Computed values

compound & symmetry & case & method & result & experimental value \\
\hline
SnZnS$_{2}$ & P$\bar{6}$m2, no. 187 & - & vdW-DF2 & theoretical smallest direct gap 1.029 eV & - \\
tetragonal TlS & I4/mcm, no. 140 & - & GGA-PBE & theoretical band gap 0.62 eV & band gap 0.9 eV \\
Pb$_{2}$TiSnO$_{6}$ & P4/mmm, no. 123 & - & r²SCAN & volume 12.9 Å³/atom & - \\
cubic perovskite CaSnO3 & Pm-3m & at 4 GPa & vdW-DF & theoretical smallest direct gap 1.858 eV & - \\
Mn$_{3}$Ir & P6$_{3}$/mmc, no. 194 & +0.8% (11$\bar{2}$0) biaxial strain & GGA-PBEsol & strain normal to the (11-20) plane -0.586 % & - \\
ordered NbS$_{0.75}$Se$_{1.25}$ & P3m1, no. 156 & -1.5% (0001) biaxial strain & PBE+D3(BJ) & strain normal to the (0001) plane 0.568 % & - \\
ordered CdS$_{0.5}$Se$_{0.5}$ & P3m1, no. 156 & under 1 GPa pressure & GGA-PBEsol & theoretical band gap 0.69 eV & - \\
AgCuNiSn & R3m, no. 160 & under 5 GPa pressure & GGA-PBEsol & volume 14.3 Å³/atom & - \\
PbSi$_{5}$C$_{6}$ & P3m1, no. 156 & - & PBE0@PBE & theoretical band gap 1.74 eV & - \\
β-Y$_{2}$Si$_{2}$O$_{7}$ & - & -0.75% (100) biaxial strain & GGA-PBEsol & longest distance from O to its first shell of neighbours 1.643 Å; strain normal to the (100) plane 0.645 % & - \\
YScInN3 & I4mm & +1% biaxial strain in the (100) plane & GGA-PBEsol & hole mass (harmonic mean over directions) 0.375 m_e; energy relative to the unstrained cell 2.923 meV/atom; mean in-plane stress, positive in tension 3.588 GPa & - \\
LuZrPtAu$_{3}$ & Cm, no. 8 & under 8 GPa pressure & GGA-PBE & volume 18.3 Å³/atom & - \\
InTe & - & sheet & GGA-PBE & ionization potential 5.42 eV & - \\
HfSiO$_{4}$ & Pmmm, no. 47 & under 5 GPa pressure & GGA-PBEsol & hole mass (harmonic mean over directions) 2.148 m_e & - \\
LiNbO3-type LiTaO$_{3}$ & - & +1.2% (0001) biaxial strain & GGA-PBEsol & energy relative to the unstrained cell 2.115 meV/atom; mean in-plane stress, positive in tension 2.654 GPa & - \\
rock-salt HfN & Fm$\bar{3}$m, no. 225 & - & LDA & density of states within about 0.2 eV of the Fermi level 0.294 states/eV per atom; mean Fermi velocity 11.18 10⁵ m/s & - \\